## BaZn2AlSi in Imm2
r2SCAN meta-GGA results
Ba 5p electron count per atom (filled states): 6.0
mean energy of the filled barium 5p states measured from the Fermi level: -13.36 eV
Zn 3d electron count per atom (filled states): 10
mean energy of the filled zinc 3d states measured from the Fermi level: -7.43 eV
Al 3p electron count per atom (filled states): 2.7
mean energy of the filled aluminum 3p states measured from the Fermi level: -3.25 eV

## AgY2O4 in I4/mmm
r2SCAN meta-GGA results
Y 4d electron count per atom (filled states): 1.2
mean energy of the filled yttrium 4d states measured from the Fermi level: -3.88 eV
Ag 4d electron count per atom (filled states): 9.3
mean energy of the filled silver 4d states measured from the Fermi level: -4.75 eV
O 2p electron count per atom (filled states): 5.0
mean energy of the filled oxygen 2p states measured from the Fermi level: -3.46 eV

## ZnNiTi2 in Pmma
r2SCAN meta-GGA results
Ti 3d electron count per atom (filled states): 3.1
mean energy of the filled titanium 3d states measured from the Fermi level: -1.77 eV
Ni 3d electron count per atom (filled states): 8.8
mean energy of the filled nickel 3d states measured from the Fermi level: -2.50 eV
Zn 3d electron count per atom (filled states): 9.9
mean energy of the filled zinc 3d states measured from the Fermi level: -7.39 eV

## La3Ni2In3 in C2/m
r2SCAN meta-GGA results
In 5s electron count per atom (filled states): 1.2
mean energy of the filled indium 5s states measured from the Fermi level: -5.65 eV
In 5p electron count per atom (filled states): 2.1
mean energy of the filled indium 5p states measured from the Fermi level: -1.89 eV

## NaFe3Al6Si6O30B3F in R3m
r²SCAN+U results
Fe 3d electron count per atom (filled states): 5.6
iron 3d band centre (filled states only, valence band top at zero): -5.57 eV
Al 3p electron count per atom (filled states): 0.7
aluminum 3p band centre (filled states only, valence band top at zero): -4.37 eV
Si 3p electron count per atom (filled states): 0.9
silicon 3p band centre (filled states only, valence band top at zero): -5.09 eV

## Ba2Sb2O5 in Pnma
r2SCAN meta-GGA results
O 2p electron count per atom (filled states): 5.2
oxygen 2p band centre (filled states only, valence band top at zero): -2.25 eV

## Mn3Cu3Te8 in R-3m
r2SCAN meta-GGA results
Cu 3d electron count per atom (filled states): 9.7
mean energy of the filled copper 3d states measured from the Fermi level: -2.90 eV
Mn 3d electron count per atom (filled states): 5.5
mean energy of the filled manganese 3d states measured from the Fermi level: -3.45 eV
Te 5s electron count per atom (filled states): 1.9
mean energy of the filled tellurium 5s states measured from the Fermi level: -11.43 eV

## Cr2CeBa3O9 in C2
r²SCAN+U results
Ba 5p electron count per atom (filled states): 5.9
barium 5p band centre (filled states only, valence band top at zero): -10.87 eV
Ce 5d electron count per atom (filled states): 1.7
cerium 5d band centre (filled states only, valence band top at zero): -3.22 eV
Ce 4f electron count per atom (filled states): 0.9
cerium 4f band centre (filled states only, valence band top at zero): -1.92 eV